Calculated properties

AgTlO2 (R-3m)
functional: r2SCAN+D3(BJ)
DOS near E_F (about ±0.2 eV): 0.221 states/eV per atom
mean Fermi speed: 2.115 10⁵ m/s

cubic barium niobium molybdenum oxide (Ba2NbMoO6) (Fm-3m), under 10 GPa pressure
functional: OFR2
remark: not the ground state; doubtful
maximum atom-resolved spin moment: 0.320 μB

Sc3RhGaAl2SnGe (Imm2)
functional: HSE06
remark: doubtful: it includes the strain energy of another functional's geometry
ΔE relative to the Pm configuration: 6.011 meV/atom

rhombohedral Au3VS3Te (R3m)
functional: r2SCAN
cell volume per atom: 26.1 A^3/atom

Co3Pt2PdNi6 (Pmm2)
functional: SevenNet-l3i5 (machine-learned potential)
remark: without LO-TO splitting
highest Γ-point phonon frequency: 280 cm⁻¹

tetragonal intermetallic WRu4 (I4/m), lattice fixed to that of WAl4
functional: HSE12s
calculated E_gap: 0.00 eV

rhombohedral ordered Mg0.25Hg0.75S0.5Se0.5 (R3m), ε_biax = +2% in the (0001) plane, all other strains zero
functional: r2SCAN
reflectivity R(λ = 589 nm): 25.12 %
optical constant n at 589 nm: 2.853
imaginary refractive index (589 nm): 0.628
optical constant n at 193 nm: 2.207
imaginary refractive index (193 nm): 1.513

monoclinic yttrium silver selenide (YAgSe2) (C2/m)
functional: PBEsol
static dielectric constant κ: 15.3

monoclinic C2H8N4O3 (P21/c), under 1.5 GPa pressure
functional: r2SCAN+D3(BJ)
calculated E_gap: 5.77 eV

tetragonal CuAl3P2Se2 (P-4m2)
functional: HSE06
calculated E_gap: 1.93 eV

Ba2SO (Pmma), P2/m order with 50% unlike pairs
functional: PBEsol
cell volume per atom: 25.3 A^3/atom

cubic intermetallic ScPd2Cd (Fm-3m)
functional: PET-MAD-S 1.6 (machine-learned potential)
cell volume per atom: 17.3 A^3/atom

orthorhombic Mg2HgSSe2 (Cmc21)
functional: PBEsol
θ_D from the mean sound velocity: 202.0 K

tetragonal vanadium niobium germanide (V2NbGe2) (P4/mbm)
functional: r2SCAN
cell volume per atom: 14.9 A^3/atom

La3B2C2O2 (C2/m)
functional: AM05
DOS near E_F (about ±0.2 eV): 0.286 states/eV per atom

CoV (Pm-3m), -0.5% uniaxial strain along [110]
functional: PBEsol+DMFT
maximum long-time d-shell magnetic moment in the paramagnetic phase: 0.738 μB
largest instantaneous d-shell magnetic moment: 1.955 μB
quasiparticle mass renormalisation: 2.052

tetragonal Ba2TlO3F (P4/nmm)
functional: r2SCAN
harmonic mean of the directional hole effective masses: 0.779 m_e

Pt2Au3 (R-3m), at 2 GPa
functional: SCAN
DOS near E_F (about ±0.2 eV): 0.439 states/eV per atom

BaMgAg2Al (I-4m2), -1% uniaxial strain along [110]
functional: vdW-DF-cx
DOS near E_F (about ±0.2 eV): 0.547 states/eV per atom

NaHCl2 (Pnnm), +1.5% uniaxial strain along [010]
functional: HSE06
calculated lowest direct band-gap energy E_dir: 6.858 eV
harmonic mean of the directional hole effective masses: 1.470 m_e
energy difference ΔE with respect to the unstrained lattice: 0.258 meV/atom
tension-positive uniaxial stress: 0.294 GPa

tetragonal LaAgSbF (P4/nmm)
functional: r2SCAN
cell length a: 4.297 Å
c-axis length: 9.275 Å
mass density: 7.516 g cm⁻³
average nearest-neighbor distance: 2.741 Å
smallest first-neighbour distance of silver: 2.858 Å
distance from silver to the furthest atom in its first coordination sphere: 3.038 Å

rhombohedral Ag3TaSSe3 (R3m)
functional: r2SCAN
cell volume per atom: 29.6 A^3/atom

Hf3Mn2Ag (P4/mmm)
functional: PET-OMat-S (machine-learned potential)
E_form: -0.17 eV/atom

Cs2NiRhS4 (P2/c), -2% uniaxial strain along [010]
functional: PBEsol
net magnetization: 0.12 μB/atom

Hf3AlN2 (Immm)
functional: vdW-DF-cx
DOS near E_F (about ±0.2 eV): 0.301 states/eV per atom

orthorhombic niobium boride (NbB4) (Immm)
functional: HSE06
θ_D from the mean sound velocity: 1021 K

Ag4Pt (R-3m)
functional: r2SCAN
remark: without LO-TO splitting
highest Γ-point phonon frequency: 168 cm⁻¹

tetragonal lithium thallium gallium selenide (Li2TlGaSe4) (I-42m)
functional: r2SCAN
E_form: -0.90 eV/atom

orthorhombic C6H2Cl2N2O (P212121)
functional: r2SCAN+rVV10
remark: doubtful
harmonic mean of the directional hole effective masses: 7.392 m_e

Os4IrCoSi2 (P-4m2)
functional: r2SCAN
elastic tensor component C33: 489.3 GPa
elastic tensor component C44: 143.6 GPa
Poisson's ratio (Voigt–Reuss–Hill average): 0.358
longitudinal wave speed c_L in a polycrystal: 5.305 km s⁻¹
transverse sound velocity v_t of the polycrystalline aggregate: 2.494 km s⁻¹
θ_D from the mean sound velocity: 354.4 K

orthorhombic manganese aluminum boride (Mn3AlB4) (Pmmm)
functional: LDA
DOS near E_F (about ±0.2 eV): 0.480 states/eV per atom
spin polarization P close to the Fermi level: 14.73 %
maximum atom-resolved spin moment: 1.353 μB
spin-orbit-induced magnetic anisotropy energy (positive for an easy axis): 0.016 meV/atom
uniaxial magnetocrystalline anisotropy constant K_u (positive for easy axis): 0.309 MJ/m³
orbital moment m_orb of the most strongly magnetic element: -0.002 μB

MgIrLi2 (F-43m)
functional: mBEEF
cell volume per atom: 14.2 A^3/atom